DFT results

formula, case, functional, remark, absolute IR intensity A per cell (E-field perpendicular to the surface) [km/mol]
a-SiO₂ terminated by OH at an areal density of 4.1 nm⁻², "band of the Si-O stretch of O bonded to Hf and Si (one mode per cell) at the reacting site before the step O-H* + (O)2Hf(NEtMe)2* → (O)3Hf(NEtMe)* + HNEtMe (earlier: Hf(NEtMe)4 binds at O-H and loses NEtMe as HNEtMe, then the grafted group loses NEtMe as HNEtMe to another O-H), in-plane cell area of 1.5 nm²", DFT-PBEsol, "not checked against measurements; one small patch, and a learned potential made the glass", 4.3